First-principles data

r²SCAN ΔSCF on r²SCAN+rVV10 geometries predicts that a surface O atom (bonded to 2 Al, and to Ti of the adsorbate; 0.2 Å above the adsorbate-free surface's top heavy atom) beside intact adsorbed TiCl4 on clean surface of Al2O3 in the amorphous phase (coverage 0.90 per nm²) (remark: its lab check passed, but had no case like this; one small patch, and a learned potential made the glass; at best metastable, as a reacted form is lower) has a binding energy Eb of the oxygen 1s level with respect to the vacuum level of the surface without adsorbates (calibrated to one measured line) of 536.81 eV, an oxygen 1s core-electron binding energy shift (ΔCEBE) from the same level in the substrate of -0.06 eV, a ΔBE_initial(O 1s) vs. substrate peak of 0.56 eV and an O 1s core-level shift from the substrate line (final-state part only) of -0.62 eV.
r²SCAN+rVV10 predicts that the band of the O-H stretch of OH bonded to Hf (the 2nd highest in wavenumber of 3 such; one mode per cell) at the reacting site before the step Hf-O-H* + InMe3 → Hf-O-InMe2* + CH4 (earlier: HfCl4 binds at O-H and loses Cl as HCl, then H2O replaces the grafted group's Cl with OH, releasing HCl (three times)) on (101)-oriented alpha-cristobalite SiO2 with 4.9 Q3 Si-OH surface sites per nm² (1.6 nm² cell) has a d_avg of the bonds involved in the stretching mode of 0.959 Å and an axial component of the bond's Cartesian interatomic force constant of 51.2 eV/Å².
r2SCAN predicts that an O atom (neighbours Zn at 1.90 Å (which has 3 O), Zn at 1.95 Å (4 O), Zn at 2.02 Å (4 O), Zn at 2.16 Å (5 O); 2.62 Å from the defect) at an O vacancy holding one H (charge -1; as H on metal; the missing O was bonded to 2 In and 1 Zn; nearest metals Zn at 1.9 Å, In at 2.1 Å, In at 2.2 Å, Zn at 2.6 Å and Zn at 2.9 Å) in amorphous In-Zn mixed oxide with a molar In-to-Zn ratio of 1:3 (remark: not checked against measurements; a learned potential made the glass; it may ionize in a larger cell; metals trap two of the electrons, and in HSE06 such forms are almost never as stable as charge +1; without the cell's charged background, about 0.2 eV higher per unit of positive charge; with the core hole its sign may differ) has an initial-state O 1s core-level binding energy shift relative to the O average in the defect-free film of 0.06 eV and an initial-state ΔBE(O 1s) vs. the same atom without the defect of 0.47 eV.
r²SCAN on HSE06 geometries predicts that Pt substituting for Si in β-carborundum (3C polytype, charge +1, spin 1/2, about C1 symmetry, nucleus: C with 4 Si at 1.88 to 1.89 Å, 4.76 Å from the atom with the most spin, mean of 2 alike) has a ∫(ρ↑ − ρ↓) dV over the atom's Voronoi cell of 0.029 electrons.